{"compound": "Mo₂Ti₃Si₂C₇", "space_group": "R3m", "method": "r²SCAN+rVV10", "remark": "doubtful: it includes the strain energy of another functional's geometry", "enthalpy of formation [eV/atom]": 0.0}
{"compound": "CsK3Zn2Se4", "space_group": "Cm", "method": "PET-MAD-S 1.6 (machine-learned potential)", "enthalpy of formation [eV/atom]": -1.2}
{"compound": "Ga2AlSb3", "space_group": "Cmc21", "method": "BEEF-vdW", "enthalpy of formation [eV/atom]": -0.2}
{"compound": "Ti2SnN", "space_group": "R-3m", "method": "DFT-LDA", "remark": "doubtful: it includes the strain energy of another functional's geometry", "enthalpy of formation [eV/atom]": -1.3}
{"compound": "Na2SnF6", "space_group": "P-31m", "method": "HSE", "enthalpy of formation [eV/atom]": -2.8}
{"compound": "Ti2Fe", "space_group": "Cmcm", "method": "GGA-PBEsol", "enthalpy of formation [eV/atom]": -0.3}
{"compound": "Ba4AsCl5", "space_group": "Immm", "method": "HSE", "enthalpy of formation [eV/atom]": -2.4}
{"compound": "NaK₂RbCl₄", "space_group": "P2/m", "method": "TM", "enthalpy of formation [eV/atom]": -2.0}
{"compound": "KCdSbCl6", "space_group": "P312", "method": "HSE", "enthalpy of formation [eV/atom]": -1.3}
{"compound": "InCdSbTe", "space_group": "R3m", "method": "SCAN+rVV10", "enthalpy of formation [eV/atom]": -0.3}
{"compound": "PtHfS₃Te", "space_group": "P3m1", "method": "r²SCAN+rVV10", "enthalpy of formation [eV/atom]": -0.9}
{"compound": "ordered PbSe₀.₂Te₀.₈", "space_group": "C2/m", "method": "DFT-LDA", "remark": "doubtful: it includes the strain energy of another functional's geometry", "enthalpy of formation [eV/atom]": -0.4}
{"compound": "AlGaScN₃", "space_group": "Imm2", "method": "GGA-PBEsol", "enthalpy of formation [eV/atom]": -1.1}
{"compound": "NbMo2Si6", "space_group": "C222", "method": "N12", "enthalpy of formation [eV/atom]": -0.8}
{"compound": "ZrSnNa₂Se₄", "space_group": "P2/m", "method": "PET-OMAD-S (machine-learned potential)", "enthalpy of formation [eV/atom]": -1.1}
{"compound": "Ba2CuPtGe6", "space_group": "Amm2", "method": "rev-vdW-DF2", "enthalpy of formation [eV/atom]": -0.5}
{"compound": "CuCdPt₂", "space_group": "P4mm", "method": "GGA-PBEsol", "enthalpy of formation [eV/atom]": -0.1}
{"compound": "Zr2TiSe3Te3", "space_group": "P3m1", "method": "r²SCAN+rVV10", "enthalpy of formation [eV/atom]": -1.2}
{"compound": "SnAuZr₆", "space_group": "Pm3̄", "method": "DFT-LDA", "remark": "doubtful: it includes the strain energy of another functional's geometry", "enthalpy of formation [eV/atom]": -0.4}
{"compound": "BaAsF", "space_group": "Cmcm", "method": "r²SCAN", "enthalpy of formation [eV/atom]": -2.6}
{"compound": "In₅AlNi₂Ir₄", "space_group": "I4/mmm", "method": "vdW-DF-cx", "enthalpy of formation [eV/atom]": -0.1}
{"compound": "SnZn₂Ba₂As", "space_group": "P6̄m2", "method": "rMS-RPBEl", "remark": "doubtful: it includes the strain energy of another functional's geometry", "enthalpy of formation [eV/atom]": -0.6}
{"compound": "Nb₂O₅", "space_group": "Pmmn", "method": "OFR2", "remark": "doubtful: it includes the strain energy of another functional's geometry", "enthalpy of formation [eV/atom]": -2.8, "lab value": "Nb2O5 (phase not stated): formation enthalpy -1903.3 kJ/mol"}
{"compound": "In₂CuAuTe₄", "space_group": "I4̄2m", "method": "PET-OMAD-S+D3(BJ) (machine-learned potential)", "enthalpy of formation [eV/atom]": -0.1}